First-principles data

compound	space group	functional	Eg (r2SCAN, no SOC) [eV]
Cd(OH)Br (cadmium hydroxybromide)	P63mc, hexagonal	r2SCAN	2.21
CsAtF	I4/mmm, tetragonal	r2SCAN	1.56